DFT results

Compound  Space group  Theory  Remark  Result
Mg3Hf5Zr  Cm  PET-OMAD-S (machine-learned potential)  -  G_H 31.48 GPa; Young's modulus (Voigt–Reuss–Hill average) 81.78 GPa; highest Gamma-point phonon wavenumber of the calculated cell 223.6 cm^-1; formation energy referenced to the R-3m phases of MgZr2 and MgHf2 -0.875 meV per atom; Poisson's ratio (Voigt–Reuss–Hill average) 0.299; longitudinal sound velocity v_l (polycrystalline) 3.528 km/s
Hf3Co2In3  No. 189  MACE-MPA-0 (machine-learned potential)  -  G_H 57.06 GPa; Young's modulus (Voigt–Reuss–Hill average) 148.1 GPa; C11 200.0 GPa; C12 97.28 GPa; C13 83.09 GPa; C33 175.3 GPa
CuHg2GaSe3S  No. 8  GGA-PBEsol  -  G_H 20.85 GPa; Young's modulus (Voigt–Reuss–Hill average) 56.25 GPa; highest Gamma-point phonon wavenumber of the calculated cell 301.3 cm^-1; Poisson's ratio (Voigt–Reuss–Hill average) 0.349; longitudinal sound velocity v_l (polycrystalline) 3.601 km/s; transverse wave speed c_T in a polycrystalline solid 1.734 km/s
IrPtAl2  No. 123  MACE-MPA-0 (machine-learned potential)  -  G_H 85.35 GPa; Young's modulus (Voigt–Reuss–Hill average) 229.5 GPa; C11 347.2 GPa; C12 169.4 GPa; C13 210.2 GPa; C33 342.1 GPa
MoPdSe4  No. 14  SevenNet-l3i5 (machine-learned potential)  -  G_H 24.29 GPa; Young's modulus (Voigt–Reuss–Hill average) 67.37 GPa; highest Gamma-point phonon wavenumber of the calculated cell 206.3 cm^-1; Poisson's ratio (Voigt–Reuss–Hill average) 0.387; longitudinal sound velocity v_l (polycrystalline) 4.312 km/s; transverse wave speed c_T in a polycrystalline solid 1.853 km/s
Ba2Cu2HfS5  No. 12  MACE-MPA-0 (machine-learned potential)  -  G_H 27.98 GPa; Young's modulus (Voigt–Reuss–Hill average) 71.82 GPa; Poisson's ratio (Voigt–Reuss–Hill average) 0.283; longitudinal sound velocity v_l (polycrystalline) 4.138 km/s; transverse wave speed c_T in a polycrystalline solid 2.275 km/s; Debye temperature Θ_D from the average sound velocity 266.5 K
ZnIn2GeO6  No. 148  PET-OMat-S+D3(BJ) (machine-learned potential)  -  G_H 62.21 GPa; Young's modulus (Voigt–Reuss–Hill average) 162.2 GPa; C11 272.7 GPa; C12 135.2 GPa; C13 62.47 GPa; C33 206.6 GPa
Li7O2I3  No. 139  MACE-MPA-0 (machine-learned potential)  -  G_H 8.52 GPa; Young's modulus (Voigt–Reuss–Hill average) 20.33 GPa; C11 46.69 GPa; C12 8.00 GPa; C13 1.51 GPa; C33 10.44 GPa
Sn4Te4SeS  No. 10  vdW-DF2  doubtful: this method may have relaxed the cell to another structure than the given one  G_H 4.77 GPa; Young's modulus (Voigt–Reuss–Hill average) 13.48 GPa
Mg3Al3Sb3SO2  Cm  SevenNet-l3i5 (machine-learned potential)  -  G_H 13.25 GPa; Young's modulus (Voigt–Reuss–Hill average) 36.26 GPa; Poisson's ratio (Voigt–Reuss–Hill average) 0.368; longitudinal sound velocity v_l (polycrystalline) 4.177 km/s; transverse wave speed c_T in a polycrystalline solid 1.908 km/s; Debye temperature Θ_D from the average sound velocity 227.9 K
Cd2Sn2S3Se  No. 8  r²SCAN  -  G_H 24.34 GPa; Young's modulus (Voigt–Reuss–Hill average) 63.03 GPa; Poisson's ratio (Voigt–Reuss–Hill average) 0.295; longitudinal sound velocity v_l (polycrystalline) 3.829 km/s; transverse wave speed c_T in a polycrystalline solid 2.066 km/s; Debye temperature Θ_D from the average sound velocity 240.7 K
In6AsP3Sb2  P1  PET-MAD-S 1.6+D3(BJ) (machine-learned potential)  -  G_H 25.02 GPa; Young's modulus (Voigt–Reuss–Hill average) 65.46 GPa; Poisson's ratio (Voigt–Reuss–Hill average) 0.308; empirical Vickers hardness estimate 3.777 GPa; longitudinal sound velocity v_l (polycrystalline) 4.111 km/s; transverse wave speed c_T in a polycrystalline solid 2.164 km/s
YMn2SnSi  No. 63  SevenNet-l3i5 (machine-learned potential)  -  G_H 41.50 GPa; Young's modulus (Voigt–Reuss–Hill average) 108.9 GPa; highest Gamma-point phonon wavenumber of the calculated cell 348.5 cm^-1; formation energy referenced to the I4/mmm phases of YMn2Si2 and YMn2Sn2 15.64 meV per atom; Poisson's ratio (Voigt–Reuss–Hill average) 0.312; longitudinal sound velocity v_l (polycrystalline) 4.863 km/s
KCaI2Br  No. 63  PET-OMat-S+D3(BJ) (machine-learned potential)  -  G_H 9.46 GPa; Young's modulus (Voigt–Reuss–Hill average) 24.30 GPa; highest Gamma-point phonon wavenumber of the calculated cell 203.1 cm^-1; formation energy referenced to the Cmcm phases of KCaBr3 and KCaI3 -4.064 meV per atom; Poisson's ratio (Voigt–Reuss–Hill average) 0.284; longitudinal sound velocity v_l (polycrystalline) 2.889 km/s
HfZrTi2N2  Pm  PET-MAD-S 1.6 (machine-learned potential)  -  G_H 109.2 GPa; Young's modulus (Voigt–Reuss–Hill average) 272.0 GPa; Poisson's ratio (Voigt–Reuss–Hill average) 0.245; longitudinal sound velocity v_l (polycrystalline) 6.435 km/s; transverse wave speed c_T in a polycrystalline solid 3.739 km/s; Debye temperature Θ_D from the average sound velocity 513.2 K
BeZnPb2N4  I-4  GGA-PBEsol  -  G_H 65.33 GPa; Young's modulus (Voigt–Reuss–Hill average) 168.7 GPa; C11 181.6 GPa; C12 111.6 GPa; C13 107.5 GPa; C33 197.6 GPa
Cd4SSe2Te  Pmm2  PET-OMAD-S (machine-learned potential)  -  G_H 14.76 GPa; Young's modulus (Voigt–Reuss–Hill average) 40.31 GPa; Poisson's ratio (Voigt–Reuss–Hill average) 0.366; longitudinal sound velocity v_l (polycrystalline) 3.542 km/s; transverse wave speed c_T in a polycrystalline solid 1.630 km/s; Debye temperature Θ_D from the average sound velocity 178.6 K
AgCuZnTiSe4  I-4  PET-OMat-S (machine-learned potential)  -  G_H 13.75 GPa; Young's modulus (Voigt–Reuss–Hill average) 38.14 GPa; C11 69.99 GPa; C12 51.29 GPa; C13 49.60 GPa; C33 66.90 GPa
NaZnP  No. 187  PET-OMAD-S (machine-learned potential)  -  G_H 23.83 GPa; Young's modulus (Voigt–Reuss–Hill average) 60.51 GPa; C11 146.0 GPa; C12 51.39 GPa; C13 6.92 GPa; C33 47.91 GPa
InSeI  No. 12  SevenNet-l3i5+D3(BJ) (machine-learned potential)  doubtful: it relaxed to a cell whose proportions differ from the given one's by over 8%  G_H 7.76 GPa; Young's modulus (Voigt–Reuss–Hill average) 20.38 GPa; Poisson's ratio (Voigt–Reuss–Hill average) 0.313
CaAuAs  P-6m2  PET-OMAD-S (machine-learned potential)  -  G_H 28.43 GPa; Young's modulus (Voigt–Reuss–Hill average) 74.57 GPa; ΔE (vs. P63mc phase) 43.44 meV per atom; Poisson's ratio (Voigt–Reuss–Hill average) 0.312; longitudinal sound velocity v_l (polycrystalline) 3.650 km/s; transverse wave speed c_T in a polycrystalline solid 1.909 km/s
In2SbP  No. 115  PET-MAD-S 1.6+D3(BJ) (machine-learned potential)  -  G_H 24.20 GPa; Young's modulus (Voigt–Reuss–Hill average) 63.20 GPa; C11 92.26 GPa; C12 26.54 GPa; C13 43.72 GPa; C33 76.44 GPa
Cs2NaAlBr6  No. 225  PET-MAD-S 1.6 (machine-learned potential)  -  G_H 11.62 GPa; Young's modulus (Voigt–Reuss–Hill average) 28.99 GPa; C11 34.88 GPa; C12 11.27 GPa; C44 11.50 GPa; highest Gamma-point phonon wavenumber of the calculated cell 266.1 cm^-1
ZnSiN2  I-42d  SevenNet-l3i5 (machine-learned potential)  -  G_H 107.9 GPa; Young's modulus (Voigt–Reuss–Hill average) 276.5 GPa; C11 309.1 GPa; C12 155.6 GPa; C13 171.3 GPa; C33 278.9 GPa